Computed values

With r2SCAN+D3(BJ)-ATM, we obtain for Zr3TaC2N2 (R-3m) (-3% biaxial strain in the (0001) plane) an average DOS within approximately ±0.2 eV of the Fermi level of 0.284 states/eV per atom, a strain-induced change in total energy of 38.11 meV/atom and an average in-plane stress (tensile positive) of -17.61 GPa.